[r2SCAN with a full core hole] amorphous indium-gallium oxide (1:5 In:Ga), O atom (neighbours Ga at 1.88 Å (which has 5 O), Ga at 1.91 Å (5 O), Ga at 1.95 Å (5 O)), defect-free, quenched sample 8, 1 eV broadening, energy scale calibrated to ZnO's measured peak (remark: such values missed their lab check; a learned potential made the glass): O K-edge XANES onset energy at σ = 0.25 Mb = 532.41 eV, centre of gravity of the oxygen K-edge X-ray absorption spectrum over 528–548 eV = 539.15 eV, E_peak (O K-edge XAS, peak 1 of 3) = 534.3 eV, energy of the 2nd of 3 peaks in the O K-edge XANES = 538.9 eV, energy of the 3rd of 3 peaks in the O K-edge XAS spectrum = 541.9 eV
[optB88-vdW//rev-vdW-DF2] SiBrCH3* → CH3* + SiBr* on Si-terminated Mo5Si3(110) (remark: not checked against measurements): energy change of the surface reaction, each species adsorbed on its own = 0.36 eV
[r2SCAN ΔSCF on r2SCAN+rVV10 geometries] partially F-terminated AlN(0001) (three F to every four top Al atoms), surface F atom (bonded to Al; level with the adsorbate-free surface's top heavy atom; one of 3 alike) beside intact adsorbed ZrCl4, coverage 1.00 per nm² (remark: its lab check passed, but had no case like this; the slab has an unscreened polarization field; the slab's own field lowers the top's lines by roughly 0.55 eV against the substrate's; a bond of the surface opens): EB(F 1s) (adsorbate-free surface E_vac = 0, calibrated to one experimental line) = 690.16 eV
[r2SCAN ΔSCF on r2SCAN+rVV10 geometries] silanol-terminated SiO2 (α-cristobalite, (101) face) with 4.9 single ≡Si–OH sites per nm², F atom (in F4W; bonded to W; one of 2 alike) of the adsorbed product of the step O-H* + O-WF5* → (O)2WF4* + HF (earlier: WF6 binds at O-H and loses F as HF), coverage 0.61 per nm² (remark: not checked against measurements; the product may have lower forms): initial-state contribution to the fluorine 1s chemical shift from fluorine bonded to tungsten in WF6 vapour = -1.00 eV
[RPBE ΔSCF on r2SCAN+rVV10 geometries] clean Pt(111), C atom (in C5H5Co; bonded to H, 2 C and Co; one of 5 alike) of the adsorbed product of the step Co(C5H5)(CO)* → Co(C5H5)* + CO* (earlier: CoCp(CO)2 dissociates at its bond to CO), coverage 0.94 per nm² (remark: its lab check passed, but had no case like this; the program warned about the relaxation's electronic state; the product may have lower forms): BE(C 1s) relative to the Fermi edge with single-line experimental calibration = 283.94 eV
[PBEsol] fluorinated β-Ga2O3(010), with 2.9 terminal F and 8.7 bridging F per nm², band of the antisymmetric Ga-F stretch of F bonded to two Ga (4 modes per cell), 1.4 nm² cell: average bond length for the stretching mode = 1.852 angstrom
[HSE06//r2SCAN+rVV10] hydroxylated α-Al2O3(1-102), with 4.1 terminal OH and 4.1 bridging OH per nm², after adsorbing 3.3 HF per nm², 1.22 nm² cell (remark: the starting surface has a lower form): valence band maximum of the slab's upper half relative to vacuum = -7.49 eV, vacuum-referenced CBM projected on the upper half of the slab = -1.00 eV
[HISS] a Si dangling bond (backed by three C) with P in place of the Si near the interface of nitrided SiO2 on the polar faces of 4H-SiC, 0.7 Å into the 4H-SiC from interface 1, the Si face, (0001), of 4H-SiC against nitrided SiO2 (remark: one site in one model; not checked against measurements): passivation reaction energy (negative if exothermic) exchanging atoms with black P and Si (Fermi level at mid-gap of 4H-SiC) = -0.20 eV
[RPBE on rescaled r2SCAN geometries] Ru (P63/mmc), W-C pair (W on Ru's site and interstitial C), 96-site supercell (remark: not checked against measurements): maximum binding energy among the configurations examined (attraction positive) = 0.129 eV
[LC-ωPBE] a Ga dangling bond (backed by two As and one O) near the interface of Al2O3 on cation-terminated In0.5Ga0.5As(001), 0.5 Å into the In0.5Ga0.5As from interface 1, the upper cation-terminated (001) face of In0.5Ga0.5As against Al2O3, total charge 0, reaction: among the atoms of Ga• + NH3, a step that breaks N-H and forms Ga-H and Al-O (remark: one path at one site in one model; an end point may not be fully relaxed; the path dips below its end; the products have a lower arrangement; not checked against measurements): energy of reaction (final minus initial state) = 1.30 eV
[optB88-vdW on rev-vdW-DF2 geometries] bare rutile TiO2(110), ordered monolayer of C6H6O (R-OH → RO* + H*, R = phenyl, H* on a surface anion), 3.49 molecules per nm², 2 per cell (remark: this kind of calculation missed its lab check; sensitive to the slab's thickness; such changes were mostly too negative): work function shift ΔΦ on coating (vacuum-level step, excluding band bending) = -1.08 eV
[r2SCAN on r2SCAN+rVV10 geometries] free-standing α-PbO2-type (Pbcn) SnO2(110) slab with 4 cation layers, indexed on a 4.7 × 5.7 × 5.2 Å cell, with 2 HF taken up on each face per 39 Å² cell (remark: not checked against measurements): E_surf (mean of both faces, relative to the crystal and free HF at 0 K) = -0.43 J m⁻², ΔE vs. bulk rutile (P42/mnm) + free HF at 0 K = -80.7 meV per cation, E_bulk(parent crystal) − E_bulk(rutile, P42/mnm) = 50.4 meV per cation, total-energy change on adsorption per HF added to the pristine slab (negative if stabilizing) = -2.350 eV
[CCSD(T)//ωB97X-D3(BJ)] gas-phase reaction Pt(CH3)(NH2)(CO)2 + NH3 → Pt(NH2)2(CO)2 + CH4 (remark: the same calculation in ωB97M-V missed its lab check on transition metals' reaction enthalpies): molar reaction enthalpy ΔrH at T = 298 K = 5.4 kJ mol⁻¹
[TASK on r2SCAN+rVV10 geometries] γ-InSe (R3m) with 2 at.% of the Se sublattice occupied by Cl (3.4×10^20 cm^-3), bulk layered crystal, periodic array of neutral dopants, site beside 3 In (in its layer's upper half, along z), at the undoped r2SCAN+rVV10 lattice, no spin-orbit coupling (remark: not checked against measurements): no. of mobile electrons per dopant atom = 1
[optB88-vdW//rev-vdW-DF2] reaction MoO(OH)Br2* + H* → MoOBr2* + H2O* on Mo/Si-terminated tetragonal MoSi2(110) (remark: the same calculation in rev-vdW-DF2 missed its lab check; the saddle is only one stage's, and another may be higher; DFT didn't follow the whole path): Ea relative to separately adsorbed reactants = 1.91 eV
[r2SCAN+rVV10] a-GeSe, reaction Ge-Se + NH3 → Ge-NH2 + H-Se of one molecule with one Ge-Se bond, at one 2.5 Å bond picked for a low transition state, with the attacked Ge bonded to 2 Se, and the leaving Se to 2 Ge at an angle of 93° to the bond (remark: a learned potential made the glass; the attacked bond doesn't fully break): ZPE correction to the barrier measured from the separated reactants (free gas and empty glass) = -0.07 eV, ΔE_ZPE for the reaction (starting from the free gas and the empty glass) = -0.03 eV
[r2SCAN with HSE06 band edges] cubic BAs (F-43m), Sc on B's site (remark: less sure for a partly filled d or f shell; a charge may not be stable): transition level ε(+/0) measured from the VBM = 0.20 eV, transition level ε(+/0) measured down from the CBM = 1.62 eV
[r2SCAN on HSE06 geometries] diamond cubic silicon (#227), complex formed by Au at a substitutional site and Sn at a substitutional site, charge 0, spin 1/2, about Cs symmetry, nucleus: Si with 4 Si at 2.36 to 2.37 Å, 3.82 Å from the atom with the most spin, mean of 2 alike: integrated spin magnetization in the atom's Voronoi volume = 0.019 electrons
[BEEF-vdW on rescaled rev-vdW-DF2 geometries] nitrogen out-diffusion at the Si-terminated C49-TiSi2(021) surface, axes a < c < b, 1.2 N atoms/nm², from its most stable site 2.37 to 4.73 Å deep to that up to 2.37 Å deep (remark: not checked against measurements; the real surface would probably be partly covered by its own adatoms): overall activation energy (no ZPE) = 1.03 eV
[LAK on r2SCAN geometries] Zn2SnO4 (P4122) doped with 1.5×10^21 cm^-3 Al on Zn sites (6.25% substitution), periodic array of neutral dopants, site beside 6 O, at the undoped r2SCAN lattice, site symmetry 2, no spin-orbit coupling (remark: the same calculation in HSE06 missed its lab check): rigid-band optical mass m*_opt along c of the undoped crystal at matched electron density = 0.460 m0, optical mass tensor component normal to c for undoped host bands rigidly filled to the same electron density = 0.470 m0
[DD-PBE0 on HSE06 geometries] cubic carbon (C) (#227), Nb at a substitutional site, charge 0, spin 1/2, about D2d symmetry, nucleus: Nb with 12 C at 1.89 to 2.59 Å, part of the defect and with the most spin (remark: not checked against measurements): ⁹³Nb quadrupolar coupling constant (CQ) = -58.3 MHz
[HSE06 ΔSCF] bilayer of a-Al2O3 on top of a-InGaZnO4, O atom (bonded to 2 Ga at 1.83 to 1.87 Å and 1 Zn at 2.04 Å; 2.1 Å from the defect's centre; 2.2 Å into the amorphous InGaZnO4 from the interface) at an O vacancy (charge +2; 3.9 Å into the amorphous InGaZnO4 from the interface) in a stack (remark: atoms' shifts narrowly missed their lab check; one small model of the interface; includes a wider rearrangement of the stack; an unsure alignment): ΔBE(O 1s) vs. the interior mean of defect-free amorphous InGaZnO4 = 0.99 eV
[DD-PBE0 on HSE06 geometries] BN (F-43m), O on N's site next to a vacancy of B, charge 0, spin 1, about C3v symmetry, nucleus: B with 4 N at 1.56 Å, 2.88 Å from the atom with the most spin, mean of 6 alike: a_iso(¹¹B) = -0.95 MHz, ¹¹B anisotropic hyperfine constant b (A∥ = a + 2b) = 0.36 MHz, CQ(¹¹B) = -0.04 MHz, integrated spin magnetization in the atom's Voronoi volume = -0.002 electrons
[PBEsol] Au migration in bulk fcc Rh (remark: the same calculation in r2SCAN missed its lab check): Em of the Au–vacancy complex on Rh sites = 2.02 eV